DFT results

## Ir<sub>4</sub>O<sub>18</sub>PbSr<sub>5</sub> [P1]
r2SCAN results
density ρ: 6.87 g/cm^3
energy relative to the most stable decomposition products: 27 meV per atom
cohesive energy of the solid: 4.99 eV per atom

## CoMn<sub>2</sub>Sn [Imm2]
r2SCAN results
density ρ: 7.91 g/cm^3
energy relative to the most stable decomposition products: 142 meV per atom
cohesive energy of the solid: 3.64 eV per atom
density of states at the Fermi energy: 0.56 per eV per atom

## AlTa<sub>4</sub>Te<sub>4</sub> [Pbam]
r2SCAN+rVV10 results
density ρ: 8.85 g/cm^3
energy relative to the most stable decomposition products: -6 meV per atom
cohesive energy of the solid: 5.64 eV per atom
density of states at the Fermi energy: 0.56 per eV per atom

## Al<sub>3</sub>C<sub>5</sub>Hf<sub>3</sub> [P6<sub>3</sub>/mmc]
r2SCAN results
density ρ: 8.60 g/cm^3
energy relative to the most stable decomposition products: -4 meV per atom
cohesive energy of the solid: 6.89 eV per atom
density of states at the Fermi energy: 0.07 per eV per atom

## As<sub>2</sub>CsPTh<sub>2</sub> [P-3m1]
r2SCAN+rVV10 results
density ρ: 6.74 g/cm^3
energy relative to the most stable decomposition products: 31 meV per atom
cohesive energy of the solid: 5.16 eV per atom

## AlAsO<sub>6</sub>Ti [P321]
r2SCAN results
density ρ: 4.81 g/cm^3
energy relative to the most stable decomposition products: 46 meV per atom
cohesive energy of the solid: 5.65 eV per atom

## Mo2AlC [P-6m2]
r2SCAN results
density ρ: 7.32 g/cm^3
energy relative to the most stable decomposition products: 156 meV per atom
cohesive energy of the solid: 5.70 eV per atom
density of states at the Fermi energy: 0.62 per eV per atom

## LaO<sub>6</sub>SbSrZn [P2<sub>1</sub>]
r2SCAN results
density ρ: 6.60 g/cm^3
energy relative to the most stable decomposition products: -4 meV per atom
cohesive energy of the solid: 5.24 eV per atom

## Ge<sub>2</sub>NbZr<sub>2</sub> [P4/mbm]
r2SCAN results
density ρ: 7.55 g/cm^3
energy relative to the most stable decomposition products: 17 meV per atom
cohesive energy of the solid: 5.95 eV per atom
density of states at the Fermi energy: 0.38 per eV per atom

## Al<sub>3</sub>B<sub>4</sub>O<sub>12</sub>Tl [C2/c]
r2SCAN+rVV10 results
density ρ: 4.86 g/cm^3
energy relative to the most stable decomposition products: -8 meV per atom
cohesive energy of the solid: 6.37 eV per atom

## BaIr<sub>6</sub>Tb<sub>2</sub> [P-3m1]
r2SCAN results
density ρ: 15.86 g/cm^3
energy relative to the most stable decomposition products: 74 meV per atom
density of states at the Fermi energy: 0.97 per eV per atom

## LiMg<sub>12</sub>Ni<sub>4</sub>O<sub>18</sub>Tc [P4/nmm]
r2SCAN+U results
density ρ: 4.56 g/cm^3
energy relative to the most stable decomposition products: 45 meV per atom

## wurtzite cadmium sulphide
r2SCAN+rVV10 results
density ρ: 4.79 g/cm^3
energy relative to the most stable decomposition products: -395 meV per atom
cohesive energy of the solid: 2.99 eV per atom
measured: density 4.82 g/cm³ (300 K), cohesive energy 132 kcal/mol

## BaLuSeSn<sub>2</sub>Y [Pmmn]
r2SCAN+rVV10 results
density ρ: 6.81 g/cm^3
energy relative to the most stable decomposition products: 72 meV per atom
cohesive energy of the solid: 4.74 eV per atom
density of states at the Fermi energy: 0.38 per eV per atom

## BiInO<sub>4</sub> [P-42<sub>1</sub>m]
r2SCAN results
density ρ: 8.01 g/cm^3
energy relative to the most stable decomposition products: 28 meV per atom
cohesive energy of the solid: 3.97 eV per atom

## C<sub>7</sub>La<sub>3</sub>Nb<sub>4</sub> [Immm]
r2SCAN results
density ρ: 6.63 g/cm^3
cohesive energy of the solid: 6.92 eV per atom
density of states at the Fermi energy: 0.209 per eV per atom